{"formula": "reaction MoO2(acac)2* → MoO2(CH3C(O)CC(CH3)O)(acac)* + H* on Mo(110) precovered with 1.1 acac per nm²", "case": "1.75 nm² cell, acac: acetylacetonate", "xc": "harmonic transition-state theory on optB88-vdW//rev-vdW-DF2", "remark": "the same calculation in rev-vdW-DF2 missed its lab check on clean surfaces' barriers; the program warned about an electronic state; the barrier may be far too high, as the path may not begin at the reactant's lowest pose; the search may have missed a lower arrangement of the layer; may be too fast, as any rise to the separated fragments isn't counted", "lg(k_fwd/s⁻¹) at 200 °C": 4.7, "lg(k_fwd/s⁻¹) at 300 °C": 6.2, "lg(k_fwd/s⁻¹) at 400 °C": 7.3}
{"formula": "the reaction CC(O)CCHO* → CC(O)CCO* + H* on Ir(100)", "xc": "harmonic transition-state theory on optB88-vdW//rev-vdW-DF2", "remark": "the same calculation in rev-vdW-DF2 missed its lab check on barriers", "lg(k_fwd/s⁻¹) at 200 °C": 2.8, "lg(k_fwd/s⁻¹) at 300 °C": 4.7, "lg(k_fwd/s⁻¹) at 400 °C": 6.0, "log10(k_rev/s⁻¹) at 300 °C, per site at unit coverages": 4.0}
{"formula": "HCOOH* → HCOO* + H* on Ru(0001) already carrying 5.9 × 10¹⁴ O adatoms/cm²", "case": "1.02 nm² cell", "xc": "harmonic transition-state theory on RPBE//rev-vdW-DF2", "lg(k_fwd/s⁻¹) at 200 °C": 8.1, "lg(k_fwd/s⁻¹) at 300 °C": 9.0, "lg(k_fwd/s⁻¹) at 400 °C": 9.7, "log10(k_rev/s⁻¹) at 300 °C, per site at unit coverages": 6.6}